Computed values

r²SCAN ΔSCF on r²SCAN+rVV10 geometries gives an I atom (in HfI2; bonded to Hf; one of 2 alike) of the adsorbed product of the step O-H* + O-HfI3* → (O)2HfI2* + HI (earlier: HfI4 binds at O-H and loses I as HI) on a-SiO2 (4.1 OH/nm²) (coverage 0.69 × 10¹⁴ cm⁻²) (remark: its lab check passed, but had no case like this; one small patch, and a learned potential made the glass; the surface is metastable, as it has a lower form; the product may have lower forms) an I 3d5/2 BE (vs. E_vac of the adsorbate-free surface, one-point calibration to experiment) of 625.83 eV. LAK on r²SCAN geometries gives an In atom (bonded to 5 O; 2.94 Å from the defect) at an O vacancy holding two H (charge +2; as one H on metal and a hydroxyl; the missing O was bonded to 2 Ga and 1 Zn; nearest metals Ga at 1.8 Å, Ga at 1.9 Å, Zn at 2.1 Å, Ga at 2.5 Å and Ga at 3.7 Å) in amorphous indium gallium zinc oxide with an atomic ratio of In:Ga:Zn = 2:1:1 (remark: such values missed their lab check, which had only other elements; a learned potential made the glass) a ¹¹⁵In quadrupolar coupling constant C_Q of 202 MHz.